According to ωB97M-V//r2SCAN+rVV10, the reaction Sr* + 2 F* + 2 H2(g) → Sr vacancy + SrH2(g) + 2 HF(g) at a top Sr atom (originally bonded to 7 F) on SrF2(111) (1.29 nm² cell) (remark: r2SCAN+rVV10 missed its lab check on which materials etch) has an overall reaction energy per removed atom of 11.25 eV.